DFT results

At the GGA-PBEsol level, the HfWO4 (100) surface (Cmmm) (6.8 Å thick) shows a calculated band gap of 0.00 eV. At the HSE level, the Ga2Al2NP3 (11-20) surface (P3m1) (5.5 Å thick) shows a calculated band gap of 2.07 eV. At the r2SCAN+rVV10 level, substitutional Pb on the Bi site (Pb_Bi) in La5Cu2Bi (I4/mcm) (1 of 4 replaced) shows a substitution energy of 0.65 eV. At the GGA-PBEsol level, a neutral Ni vacancy (site 2 of 3) in Ni3Au3InSn5 (P3m1) (36-atom cell) shows a density of states within about 0.4 eV of the Fermi level of 0.448 states/eV per atom. According to r²SCAN, the YHf4Co5 (110) surface (P4/mmm) (8.9 Å thick) has a work function of 3.95 eV. At the GGA-PBEsol level, the Hf2Rh6C (111) surface (Fm-3m) (13.7 Å thick) shows a work function of 5.22 eV. According to r²SCAN, MnCo3Ga4 (P4/mmm) (remark: doubtful; without LO-TO splitting) has a top optical phonon of 249 cm-1. According to r²SCAN, CsUAuTe3 (Cmcm) has a net moment of 0.33 μB/atom.